We ran HSE06 on r²SCAN geometries on an O atom (neighbours Ga at 1.84 Å (which has 3 O), Zn at 1.97 Å (4 O), In at 2.15 Å (4 O); 2.6 Å from the defect) at an O vacancy holding one H (charge 0; as H on metal; the missing O was bonded to 1 Ga and 2 Zn; nearest metals Ga at 1.7 Å, Zn at 2.1 Å, In at 2.6 Å, Zn at 3.0 Å and Zn at 3.4 Å) in non-crystalline InGaZnO$_4$ (remark: a learned potential made the glass; this form is never the stable one in HSE06) and found that its l = 0 component of the spin population in the atom's PAW augmentation sphere is 0.009 electrons and its spin-up minus spin-down p occupancy of the atom's PAW sphere is 0.089 electrons.